Cl–Si(100)(2×1) with one Si–Cl bond per dimer atom, F atom (bonded to Si of the surface; F-surface Si 1.64 Å) of reacted F2 (split into 2 × F (on Si)), adsorption density 0.85 nm⁻² by r2SCAN on r2SCAN+rVV10 geometries (remark: other products may be lower) → ground-state Bader charge of F -0.91 e, final-state Bader charge of F, including the core-hole charge -0.13 e, adsorbate Bader electron gain in the core-hole state (overstates charge transfer) 0.21
Al2O3 (amorphous, 7.2 surface F per nm²), surface F atom (bonded to Al, and to Al of the adsorbate; 0.4 Å above the adsorbate-free surface's top heavy atom) beside intact adsorbed AlMe3, adsorption density 0.90 nm⁻² by r2SCAN on r2SCAN+rVV10 geometries (remark: one small patch, and a learned potential made the glass; the surface is metastable, as it has a lower form; partly dissociated, with a bond stretched by over 18%; at best metastable, as a reacted form is lower; a bond of the surface opens) → ground-state Bader charge of F -0.89 e, final-state Bader charge of F, including the core-hole charge -0.07 e
monoclinic HfO2(-111) hydroxylated to 2.3 bridged and 2.3 terminal OH groups/nm², F atom (bonded to S, and to Hf of the surface) of intact adsorbed SF6, adsorption density 0.76 nm⁻² by r2SCAN on r2SCAN+rVV10 geometries → ground-state Bader charge of F -0.69 e